Calculated properties

DFT (PBEsol) predicts that monoclinic ZrO2 (P21/c) has an energy relative to the fluorite phase of -47.02 meV/atom.